{"formula": "one Ti atom on substrate-free monolayer 1H-MoTe₂ with an isolated O_Te point defect in the top Te sublayer", "xc": "RPBE on r2SCAN+rVV10 geometries", "remark": "the same calculation in r2SCAN+rVV10 missed its lab check", "E_ads at the most favorable site, referenced to the isolated atom, positive for binding [eV]": 4.71, "saddle-point energy for permeation relative to the free atom [eV]": -1.13, "energy of the lowest-energy site referenced to the adatom on the pristine sheet [eV]": -3.27, "energy change from an adatom on the pristine sheet to the transition state for crossing the sheet [eV]": 0.31}
{"formula": "one lead atom on free-standing monolayer 1H-WS₂ with a vacancy of one tungsten and three of its sulfur neighbours (cut from the upper face)", "xc": "rev-vdW-DF2 on r2SCAN+rVV10 geometries", "remark": "the same calculation in r2SCAN+rVV10 missed its lab check", "E_ads at the most favorable site, referenced to the isolated atom, positive for binding [eV]": 3.25, "saddle-point energy for permeation relative to the free atom [eV]": -1.43, "energy of the lowest-energy site referenced to the adatom on the pristine sheet [eV]": -2.26, "energy change from an adatom on the pristine sheet to the transition state for crossing the sheet [eV]": -0.43}
{"formula": "Cu", "sg": "Fm-3m", "case": "Al-Ti pair (Al on Cu's site and Ti on Cu's site), 108-site supercell, 2.72 Å apart, on lattice sites 2.53 Å apart, sharing 4 host neighbours", "xc": "RPBE on rescaled r2SCAN geometries", "remark": "the same calculation in r2SCAN missed its lab check on indium's pairs in Cu and Ag", "Eb (positive if bound) [eV]": -0.071}
{"formula": "one Hf atom on substrate-free monolayer 1H-WSe₂ with one vacant W site", "xc": "HSE06+rVV10 on r2SCAN+rVV10 geometries", "remark": "the same calculation in r2SCAN+rVV10 missed its lab check", "E_ads at the most favorable site, referenced to the isolated atom, positive for binding [eV]": 13.85, "energy of the lowest-energy site referenced to the adatom on the pristine sheet [eV]": -12.20}
{"formula": "one nickel atom on an unsupported 1H-WSe₂ monolayer with a pair of selenium vacancies stacked directly above one another in the two faces", "xc": "HSE06+rVV10 on r2SCAN+rVV10 geometries", "remark": "the same calculation in r2SCAN+rVV10 missed its lab check", "E_ads at the most favorable site, referenced to the isolated atom, positive for binding [eV]": 3.21, "saddle-point energy for permeation relative to the free atom [eV]": -0.98, "energy of the lowest-energy site referenced to the adatom on the pristine sheet [eV]": -1.43, "energy change from an adatom on the pristine sheet to the transition state for crossing the sheet [eV]": 0.81}
{"formula": "Al (aluminum)", "sg": "Fm3̄m", "case": "interstitial N paired with Mn substituting for Al, 108-atom host supercell", "xc": "RPBE on rescaled r2SCAN geometries", "remark": "not checked against measurements; takes r2SCAN's k-mesh correction, which is too large for this functional; may not be converged with the k-mesh", "binding energy of the lowest-energy configuration found (positive = attractive) [eV]": 0.078}
{"formula": "single Ga atom on unsupported graphene with one V_C point defect", "xc": "r2SCAN+rVV10", "remark": "this method missed its lab check", "E_ads at the most favorable site, referenced to the isolated atom, positive for binding [eV]": 4.53, "saddle-point energy for permeation relative to the free atom [eV]": -3.07, "ΔE at the most stable site vs. bulk Ga [eV]": -1.50, "energy relative to bulk Ga at the transition state for passing through [eV]": -0.04, "energy of the lowest-energy site referenced to the adatom on the pristine sheet [eV]": -3.54, "energy change from an adatom on the pristine sheet to the transition state for crossing the sheet [eV]": -2.09}
{"formula": "single Ru atom on free-standing 1H-MoS₂ monolayer with a double O_S substitution at one S column", "xc": "r2SCAN+rVV10", "remark": "this method missed its lab check; a site away from the opening is lower", "E_ads at the most favorable site, referenced to the isolated atom, positive for binding [eV]": 2.49, "ΔE at the most stable site vs. bulk Ru [eV]": 4.18, "energy of the lowest-energy site referenced to the adatom on the pristine sheet [eV]": 0.36}
{"formula": "one nickel atom on an unsupported, defect-free monolayer of 1T-PtS₂", "xc": "RPBE on r2SCAN+rVV10 geometries", "remark": "the same calculation in r2SCAN+rVV10 missed its lab check", "E_ads at the most favorable site, referenced to the isolated atom, positive for binding [eV]": 2.44}
{"formula": "single Ni atom on suspended monolayer h-BN with a B monovacancy, 2% biaxial tension applied", "xc": "r2SCAN+rVV10", "remark": "this method missed its lab check", "E_ads at the most favorable site, referenced to the isolated atom, positive for binding [eV]": 8.06, "saddle-point energy for permeation relative to the free atom [eV]": -7.31, "ΔE at the most stable site vs. bulk Ni [eV]": -3.21, "energy relative to bulk Ni at the transition state for passing through [eV]": -2.47, "energy of the lowest-energy site referenced to the adatom on the pristine sheet [eV]": -7.25, "energy change from an adatom on the pristine sheet to the transition state for crossing the sheet [eV]": -6.51}
{"formula": "one Cu atom on substrate-free monolayer 1H-MoSe₂ with one vacant Mo site", "xc": "HSE06+rVV10 on r2SCAN+rVV10 geometries", "remark": "the same calculation in r2SCAN+rVV10 missed its lab check", "E_ads at the most favorable site, referenced to the isolated atom, positive for binding [eV]": 5.10, "saddle-point energy for permeation relative to the free atom [eV]": -4.85, "energy of the lowest-energy site referenced to the adatom on the pristine sheet [eV]": -3.83, "energy change from an adatom on the pristine sheet to the transition state for crossing the sheet [eV]": -3.58}
{"formula": "one iridium atom on free-standing monolayer 1H-MoSe₂ with a vacancy of one molybdenum and three of its selenium neighbours (cut from the upper face)", "xc": "RPBE on r2SCAN+rVV10 geometries", "remark": "the same calculation in r2SCAN+rVV10 missed its lab check", "E_ads at the most favorable site, referenced to the isolated atom, positive for binding [eV]": 6.89, "energy of the lowest-energy site referenced to the adatom on the pristine sheet [eV]": -4.70}